Within PET-MAD-S 1.6 (machine-learned potential), monoclinic Ca2 Co3 Fe1 P2 Si2 (C2) ((001) plane strained biaxially by -2.4%) is found to have a lowest zone-center optical phonon frequency (negative if imaginary) of 170.8 cm-1.